Crystal	Symmetry	Functional	Incompressibility [GPa]
ReC12As3N12F32	P1	r²SCAN	6
Al2CO (aluminum monoxycarbide)	Pna21	r²SCAN	165